Crystal, Symmetry, System, Theory, Remark, Result, measured
chalcopyrite silver aluminum telluride, -, "+1.6% equibiaxial strain in (001), other strain components zero", DFT-r2SCAN, -, harmonic mean of the directional hole effective masses 0.313 m_e, -
BaSrHf2O6, P4/mmm, (110)-plane biaxial strain: -1.5%, DFT-PBEsol, -, harmonic mean of the directional hole effective masses 1.176 m_e; total energy per atom referenced to zero strain 7.387 meV/atom; direction-averaged in-plane stress σip (positive for tension) -5.543 GPa, -
ScZnAlO4, R3m, "-3% equibiaxial strain in (0001), other strain components zero", vdW-DF-cx, doubtful, harmonic mean of the directional hole effective masses 1.911 m_e, -
BaPbTi2O6, Amm2, -, DFT-PBEsol, doubtful, harmonic mean of the directional hole effective masses 1.222 m_e, -
titanium dioxide(B), C2/m, under uniaxial strain of +3.6% in the [010] direction, GFN1-xTB (tight binding), doubtful, harmonic mean of the directional hole effective masses 3.875 m_e, "unstrained TiO2 (anatase, I41/amd): hole mass 0.8 m_e"
Al3P2As, P3m1, -, DFT-PBEsol, -, harmonic mean of the directional hole effective masses 0.307 m_e; Hill shear modulus 43.60 GPa; Young's modulus E in the Hill approximation 111.0 GPa; c11 148.5 GPa; c12 52.97 GPa, -
Li6PAs, P-6m2, -, SCAN, -, harmonic mean of the directional hole effective masses 0.564 m_e, -
WMoS4, Pm, +0.5% biaxial strain in the (001) plane, PBE+D3(BJ), -, harmonic mean of the directional hole effective masses 0.648 m_e; total energy per atom referenced to zero strain 0.688 meV/atom; direction-averaged in-plane stress σip (positive for tension) 1.433 GPa, -
BiSbSe3, C2/m, -, r²SCAN+rVV10, -, harmonic mean of the directional hole effective masses 0.225 m_e, -
GaAlS3, Cc, (001)-plane biaxial strain: -0.75%, DFT-PBE, -, harmonic mean of the directional hole effective masses 1.399 m_e, -
Al4AsSb3, Cm, -, DFT-PBEsol, -, harmonic mean of the directional hole effective masses 0.186 m_e, -
InGe2TaO6, P4/mmm, -, DFT-PBEsol, doubtful, harmonic mean of the directional hole effective masses 0.661 m_e, -
InGaZnO4, R3m, -1.5% biaxial strain in the (0001) plane, DFT-r2SCAN, doubtful, harmonic mean of the directional hole effective masses 1.200 m_e, -
Ga2TeSe, P4/mbm, -, DFT-PBE, -, harmonic mean of the directional hole effective masses 0.384 m_e; ΔE relative to the Fmmm configuration -7.223 meV/atom, -
CdZn4O5, I-4m2, -, DFT-r2SCAN, -, harmonic mean of the directional hole effective masses 0.411 m_e, -
SrAl2B2S7, R32, -, PBE+D3(BJ), doubtful, harmonic mean of the directional hole effective masses 3.742 m_e, -
wurtzite copper(I) chloride, -, "under uniaxial strain of +1.6% in the [1-100] direction, other dimensions fixed", revPBE, -, harmonic mean of the directional hole effective masses 1.375 m_e; total energy per atom referenced to zero strain 0.804 meV/atom; uniaxial tensile stress (negative in compression) 0.727 GPa, unstrained CuCl (F-43m): hole mass 2 m_e
SnGeSi2O8, C2, -, DFT-PBE, -, harmonic mean of the directional hole effective masses 3.508 m_e, -
HfTi3O8, C2/m, -, GLLB-SC, -, harmonic mean of the directional hole effective masses 2.408 m_e, -
Ga7Te10, R32, -, DFT-PBE, -, harmonic mean of the directional hole effective masses 2.206 m_e, -
NaY2FeO6, R-3, under uniaxial strain of +1.5% in the [0001] direction, DFT-PBEsol, -, harmonic mean of the directional hole effective masses 4.118 m_e; largest single-site spin moment (m_max) 2.382 Bohr magnetons; total energy per atom referenced to zero strain 0.906 meV/atom; uniaxial tensile stress (negative in compression) 2.009 GPa, -
InGaO3, R3c, -, DFT-r2SCAN, -, harmonic mean of the directional hole effective masses 1.529 m_e, -
BaSrTi2O6 (BST50), P4/mmm, "under uniaxial strain of +1% in the [001] direction, other dimensions fixed", DFT-PBE, doubtful, harmonic mean of the directional hole effective masses 1.239 m_e, -
MgZnHgTe3, Imm2, (001)-plane biaxial strain: +1%, DFT-PBEsol, -, harmonic mean of the directional hole effective masses 0.178 m_e; total energy per atom referenced to zero strain 0.806 meV/atom; direction-averaged in-plane stress σip (positive for tension) 0.434 GPa, -
YScAl4N6, Cm, (001)-plane biaxial strain: -0.75%, DFT-PBE, -, harmonic mean of the directional hole effective masses 0.481 m_e; total energy per atom referenced to zero strain 0.703 meV/atom; direction-averaged in-plane stress σip (positive for tension) -1.533 GPa, -
Sc2GeSnO7, Cm, -, mBJ, doubtful, harmonic mean of the directional hole effective masses 6.258 m_e, -
Al4SiO8, C2/m, under 1.5 GPa, DFT-PBEsol, -, harmonic mean of the directional hole effective masses 5.479 m_e, -
BaSrF2Cl2, Imma, -, DFT-PBE, -, harmonic mean of the directional hole effective masses 1.495 m_e, -
GeSc4Te7, P-3m1, -, optB88-vdW, -, harmonic mean of the directional hole effective masses 0.407 m_e, -
CaTiO3 (calcium titanate), Pm-3m, using the CaSnO3 cell parameters, DFT-PBE, doubtful, harmonic mean of the directional hole effective masses 1.304 m_e, -
In2TeSe, R3m, -, r²SCAN+D3(BJ), -, harmonic mean of the directional hole effective masses 0.164 m_e, -
Al2NP, P-6m2, -, DFT (LDA), -, harmonic mean of the directional hole effective masses 1.102 m_e, -